DFT results

Q: What does DFT (r2SCAN) give for the (10-10) surface of MoPt5 in P-62m (12.4 Å film)?
A: The mean distance to the nearest neighbour is 2.704 Å, the distance between the film's outermost nuclei is 10.96 Å and the shortest distance between two atoms is 2.635 Å.